Q: What does DFT (r2SCAN) give for Rh7AsP3 (R3m)?
A: The crystal elongation from the Wulff construction is 1, the flatness of the Wulff construction is 1.04, the percentage area of the main crystallographic form in the equilibrium habit is 33 %, the Wulff-shape surface energy Σγ_hkl A_hkl/ΣA_hkl is 1.55 J/m2, the E_form (5 nm NP) is -0.544 eV/atom and the sphericity (Wulff construction) is 0.95.

Q: What does DFT (r2SCAN) give for Ba2Y2O5 (C2/m)?
A: The crystal elongation from the Wulff construction is 1.07, the flatness of the Wulff construction is 1.41, the percentage area of the main crystallographic form in the equilibrium habit is 28 %, the Wulff-shape surface energy Σγ_hkl A_hkl/ΣA_hkl is 0.74 J/m2, the E_form (5 nm NP) is -3.238 eV/atom and the sphericity (Wulff construction) is 0.89.

Task: estimate the r2SCAN+rVV10 result for Hg2Mo3I7Br (P-1).
Answer: crystal elongation from the Wulff construction 1.09, flatness of the Wulff construction 1.38, percentage area of the main crystallographic form in the equilibrium habit 30 %, Wulff-shape surface energy Σγ_hkl A_hkl/ΣA_hkl 0.18 J/m2, E_form (5 nm NP) -0.380 eV/atom and sphericity (Wulff construction) 0.89

Task: estimate the DFT (r2SCAN) result for Hf4Ta2TlB8Bi (C2/c).
Answer: crystal elongation from the Wulff construction 1.18, flatness of the Wulff construction 15.49, percentage area of the main crystallographic form in the equilibrium habit 89 %, Wulff-shape surface energy Σγ_hkl A_hkl/ΣA_hkl 0.33 J/m2 and sphericity (Wulff construction) 0.33

Q: What does DFT (r2SCAN) give for FePd5 (Cmmm)?
A: The crystal elongation from the Wulff construction is 1.01, the flatness of the Wulff construction is 1.06, the Wulff-shape surface energy Σγ_hkl A_hkl/ΣA_hkl is 1.66 J/m2, the E_form (5 nm NP) is 0.058 eV/atom and the sphericity (Wulff construction) is 0.94.

Q: What does r2SCAN+rVV10 give for RbZr4Cl5 (P2/c)?
A: The crystal elongation from the Wulff construction is 1.01, the flatness of the Wulff construction is 5.96, the percentage area of the main crystallographic form in the equilibrium habit is 76 %, the Wulff-shape surface energy Σγ_hkl A_hkl/ΣA_hkl is 0.32 J/m2, the E_form (5 nm NP) is -1.596 eV/atom and the sphericity (Wulff construction) is 0.56.

Q: What does DFT (r2SCAN) give for BiAs3O6 (P-1)?
A: The crystal elongation from the Wulff construction is 1.51, the flatness of the Wulff construction is 5.92, the percentage area of the main crystallographic form in the equilibrium habit is 78 % and the E_form (5 nm NP) is -1.268 eV/atom.

Q: What does DFT (r2SCAN) give for Ca2Hg3CdO6 (C2/m)?
A: The crystal elongation from the Wulff construction is 2.16, the flatness of the Wulff construction is 1, the percentage area of the main crystallographic form in the equilibrium habit is 67 %, the Wulff-shape surface energy Σγ_hkl A_hkl/ΣA_hkl is 0.45 J/m2, the E_form (5 nm NP) is -1.483 eV/atom and the sphericity (Wulff construction) is 0.73.

Task: estimate the DFT (r2SCAN) result for Hf3GaC (Cmcm).
Answer: crystal elongation from the Wulff construction 1.03, flatness of the Wulff construction 1.13, percentage area of the main crystallographic form in the equilibrium habit 36 %, Wulff-shape surface energy Σγ_hkl A_hkl/ΣA_hkl 2.17 J/m2, E_form (5 nm NP) -0.474 eV/atom and sphericity (Wulff construction) 0.93

Q: What does DFT (r2SCAN) give for Zr10ON10 (P1)?
A: The crystal elongation from the Wulff construction is 1.03, the flatness of the Wulff construction is 1.04, the percentage area of the main crystallographic form in the equilibrium habit is 31 %, the Wulff-shape surface energy Σγ_hkl A_hkl/ΣA_hkl is 1.54 J/m2, the E_form (5 nm NP) is -1.829 eV/atom and the sphericity (Wulff construction) is 0.84.

Task: estimate the r2SCAN+rVV10 result for Cs2ZnInBi2 (P3m1).
Answer: crystal elongation from the Wulff construction 1.13, flatness of the Wulff construction 1, Wulff-shape surface energy Σγ_hkl A_hkl/ΣA_hkl 0.33 J/m2, E_form (5 nm NP) -0.244 eV/atom and sphericity (Wulff construction) 0.96

Q: What does DFT (r2SCAN) give for KTlLa4O4Te3 (P4/mmm)?
A: The crystal elongation from the Wulff construction is 1, the flatness of the Wulff construction is 5.83, the percentage area of the main crystallographic form in the equilibrium habit is 73 %, the Wulff-shape surface energy Σγ_hkl A_hkl/ΣA_hkl is 0.29 J/m2, the E_form (5 nm NP) is -2.587 eV/atom and the sphericity (Wulff construction) is 0.58.

Q: What does DFT (r2SCAN) give for FrRu2P2 (Amm2)?
A: The crystal elongation from the Wulff construction is 1, the flatness of the Wulff construction is 5.61, the percentage area of the main crystallographic form in the equilibrium habit is 72 %, the Wulff-shape surface energy Σγ_hkl A_hkl/ΣA_hkl is 0.42 J/m2, the E_form (5 nm NP) is -0.516 eV/atom and the sphericity (Wulff construction) is 0.59.

Q: What does DFT (r2SCAN) give for perovskite SrIrO3?
A: The crystal elongation from the Wulff construction is 1.16, the flatness of the Wulff construction is 1.06, the percentage area of the main crystallographic form in the equilibrium habit is 28 %, the Wulff-shape surface energy Σγ_hkl A_hkl/ΣA_hkl is 1.16 J/m2, the E_form (5 nm NP) is -1.683 eV/atom and the sphericity (Wulff construction) is 0.95.

Q: What does DFT (r2SCAN) give for CsTa26Nb4S4 (Fmmm)?
A: The crystal elongation from the Wulff construction is 1.04, the flatness of the Wulff construction is 6.76, the percentage area of the main crystallographic form in the equilibrium habit is 79 %, the Wulff-shape surface energy Σγ_hkl A_hkl/ΣA_hkl is 0.62 J/m2, the E_form (5 nm NP) is -0.075 eV/atom and the sphericity (Wulff construction) is 0.53.

Q: What does r2SCAN+U give for Tl2VF4 (I4/mmm)?
A: The crystal elongation from the Wulff construction is 1, the flatness of the Wulff construction is 2.8, the percentage area of the main crystallographic form in the equilibrium habit is 57 %, the Wulff-shape surface energy Σγ_hkl A_hkl/ΣA_hkl is 0.27 J/m2, the E_form (5 nm NP) is -2.350 eV/atom and the sphericity (Wulff construction) is 0.76.

Task: estimate the r2SCAN+rVV10 result for ScHf6N8 (Fm-3m).
Answer: crystal elongation from the Wulff construction 1, flatness of the Wulff construction 1, Wulff-shape surface energy Σγ_hkl A_hkl/ΣA_hkl 1.92 J/m2 and E_form (5 nm NP) -1.793 eV/atom

Q: What does DFT (r2SCAN) give for TlCa3InTe4 (P4/nmm)?
A: The crystal elongation from the Wulff construction is 1 and the percentage area of the main crystallographic form in the equilibrium habit is 54 %.

Q: What does r2SCAN+rVV10 give for CsBa20O20 (Cmmm)?
A: The crystal elongation from the Wulff construction is 1.1, the flatness of the Wulff construction is 3.69, the percentage area of the main crystallographic form in the equilibrium habit is 65 %, the Wulff-shape surface energy Σγ_hkl A_hkl/ΣA_hkl is 0.24 J/m2, the E_form (5 nm NP) is -2.661 eV/atom and the sphericity (Wulff construction) is 0.66.

Q: What does DFT (r2SCAN) give for CaRuO4 (Pbcn)?
A: The crystal elongation from the Wulff construction is 1.41, the flatness of the Wulff construction is 1.05, the Wulff-shape surface energy Σγ_hkl A_hkl/ΣA_hkl is 0.50 J/m2 and the E_form (5 nm NP) is -1.759 eV/atom.

Q: What does DFT (r2SCAN) give for Hf4Ti3In2PbB6N2 (P3m1)?
A: The crystal elongation from the Wulff construction is 1, the flatness of the Wulff construction is 5.56, the percentage area of the main crystallographic form in the equilibrium habit is 73 %, the Wulff-shape surface energy Σγ_hkl A_hkl/ΣA_hkl is 0.82 J/m2, the E_form (5 nm NP) is -0.873 eV/atom and the sphericity (Wulff construction) is 0.59.

Q: What does r2SCAN+rVV10 give for BaAuC6 (R3m)?
A: The crystal elongation from the Wulff construction is 1, the flatness of the Wulff construction is 9.42, the percentage area of the main crystallographic form in the equilibrium habit is 83 %, the Wulff-shape surface energy Σγ_hkl A_hkl/ΣA_hkl is 0.57 J/m2 and the sphericity (Wulff construction) is 0.46.

Q: What does DFT (r2SCAN) give for AlZr3GeSiSe3 (P-4m2)?
A: The crystal elongation from the Wulff construction is 1, the flatness of the Wulff construction is 4.63, the percentage area of the main crystallographic form in the equilibrium habit is 68 %, the Wulff-shape surface energy Σγ_hkl A_hkl/ΣA_hkl is 0.58 J/m2, the E_form (5 nm NP) is -1.030 eV/atom and the sphericity (Wulff construction) is 0.64.

Task: estimate the r2SCAN+rVV10 result for BaLa8 (I4/mmm).
Answer: crystal elongation from the Wulff construction 1.05, flatness of the Wulff construction 1, percentage area of the main crystallographic form in the equilibrium habit 35 %, Wulff-shape surface energy Σγ_hkl A_hkl/ΣA_hkl 0.79 J/m2, E_form (5 nm NP) 0.294 eV/atom and sphericity (Wulff construction) 0.95

Task: estimate the DFT (r2SCAN) result for MgPtO2(OH)2 (C2/m).
Answer: crystal elongation from the Wulff construction 1.04, flatness of the Wulff construction 2.87, percentage area of the main crystallographic form in the equilibrium habit 56 %, Wulff-shape surface energy Σγ_hkl A_hkl/ΣA_hkl 0.85 J/m2, E_form (5 nm NP) -1.367 eV/atom and sphericity (Wulff construction) 0.74

Q: What does DFT (r2SCAN) give for Li5Ta6Se12 (Cm)?
A: The crystal elongation from the Wulff construction is 1.02, the flatness of the Wulff construction is 1.57, the percentage area of the main crystallographic form in the equilibrium habit is 37 %, the Wulff-shape surface energy Σγ_hkl A_hkl/ΣA_hkl is 0.47 J/m2, the E_form (5 nm NP) is -0.996 eV/atom and the sphericity (Wulff construction) is 0.86.

Q: What does r2SCAN+D4 give for Bi2Ge3Se6 (R3m)?
A: The crystal elongation from the Wulff construction is 1, the flatness of the Wulff construction is 2.66, the percentage area of the main crystallographic form in the equilibrium habit is 50 %, the Wulff-shape surface energy Σγ_hkl A_hkl/ΣA_hkl is 0.26 J/m2, the E_form (5 nm NP) is -0.191 eV/atom and the sphericity (Wulff construction) is 0.80.

Task: estimate the r2SCAN+U result for SrNi4O8 (R-3m).
Answer: crystal elongation from the Wulff construction 1, flatness of the Wulff construction 1.17, Wulff-shape surface energy Σγ_hkl A_hkl/ΣA_hkl 0.86 J/m2 and E_form (5 nm NP) -1.164 eV/atom

Q: What does DFT (r2SCAN) give for Cs2Hg3C22 (Cmcm) (remark: with most of the surface rearranged)?
A: The crystal elongation from the Wulff construction is 1.02, the flatness of the Wulff construction is 16.22, the percentage area of the main crystallographic form in the equilibrium habit is 85 %, the Wulff-shape surface energy Σγ_hkl A_hkl/ΣA_hkl is 0.31 J/m2 and the sphericity (Wulff construction) is 0.34.

Task: estimate the r2SCAN+rVV10 result for Ba7Hf4O13(O2)2 (C2/c).
Answer: crystal elongation from the Wulff construction 1.01 and flatness of the Wulff construction 2.33

Task: estimate the r2SCAN+rVV10 result for NbMoInB2 (Pmmn).
Answer: crystal elongation from the Wulff construction 1.07, flatness of the Wulff construction 4.55, percentage area of the main crystallographic form in the equilibrium habit 71 %, Wulff-shape surface energy Σγ_hkl A_hkl/ΣA_hkl 1.01 J/m2, E_form (5 nm NP) -0.378 eV/atom and sphericity (Wulff construction) 0.62

Task: estimate the r2SCAN+rVV10 result for CsNaLiSb (P2_1/m).
Answer: crystal elongation from the Wulff construction 1.1, flatness of the Wulff construction 1.11, percentage area of the main crystallographic form in the equilibrium habit 17 %, Wulff-shape surface energy Σγ_hkl A_hkl/ΣA_hkl 0.33 J/m2, E_form (5 nm NP) -0.529 eV/atom and sphericity (Wulff construction) 0.94